Compound, Case, Theory, Remark, Result
amorphous 1:4:1 indium-gallium-zinc oxide, "Ga atom (bonded to 4 O at 1.81 to 1.94 Å), defect-free, quenched sample 4", HSE06 on r²SCAN geometries, such values missed their lab check; a learned potential made the glass, NQCC C_Q for Ga-71 20.0 MHz
Ga2O3 in the amorphous phase, "Ga atom (bonded to 5 O at 1.89 to 2.16 Å), defect-free, quenched sample 5", HSE06 on r²SCAN geometries, such values missed their lab check; a learned potential made the glass, NQCC C_Q for Ga-71 8.6 MHz
amorphous 2:3:1 indium-gallium-zinc oxide, "Ga atom (bonded to 5 O at 1.89 to 1.98 Å), defect-free, quenched sample 8", HSE06 on r²SCAN geometries, such values missed their lab check; a learned potential made the glass, NQCC C_Q for Ga-71 22.1 MHz
amorphous 10:1:1 indium-gallium-zinc oxide, "Ga atom (bonded to 4 O at 1.84 to 1.91 Å), defect-free, quenched sample 7", HSE06 on r²SCAN geometries, "such values missed their lab check; a learned potential made the glass; the sign means little, as η is near 1", NQCC C_Q for Ga-71 -13.4 MHz
amorphous oxide of Ga and Zn in the atomic ratio 1:2, "Ga atom (bonded to 5 O at 1.88 to 2.01 Å), defect-free, quenched sample 3", r2SCAN, such values missed their lab check; a learned potential made the glass, NQCC C_Q for Ga-71 5.4 MHz; electric field gradient asymmetry parameter 0.62
amorphous oxide of In and Ga in the atomic ratio 1:5, "Ga atom (with a share of the trapped electrons; neighbours O at 1.89, 1.91 and 1.94 Å; nearest metal Ga at 2.41 Å; 4.45 Å from the defect) at interstitial H (charge -1; as a hydroxyl; nearest metals Ga at 2.3 Å, Ga at 2.5 Å, Ga at 2.6 Å, Ga at 2.7 Å and Ga at 2.7 Å)", LAK on r²SCAN geometries, "such values missed their lab check; a learned potential made the glass; metals trap two of the electrons, and in HSE06 such forms are almost never as stable as charge +1; includes a lasting rearrangement of the glass", NQCC C_Q for Ga-71 -13.7 MHz; electric field gradient asymmetry parameter 0.49
amorphous oxide of Ga and Zn in the atomic ratio 2:1, "Ga atom (bonded to 4 O at 1.80 to 1.89 Å) (the higher in coupling of 2 such), defect-free, quenched sample 3", HSE06 on r²SCAN geometries, such values missed their lab check; a learned potential made the glass, NQCC C_Q for Ga-71 -16.5 MHz
amorphous oxide of Ga and Zn in the atomic ratio 5:1, "Ga atom (bonded to 4 O; 3.97 Å from the defect) at two interstitial H from a split H2 (charge 0; as one H on metal and a hydroxyl; the metals nearest to either H are Ga at 1.6 Å, Ga at 2.4 Å, Ga at 2.5 Å, Zn at 2.8 Å and Ga at 3.0 Å)", LAK on r²SCAN geometries, such values missed their lab check; a learned potential made the glass, NQCC C_Q for Ga-71 29.9 MHz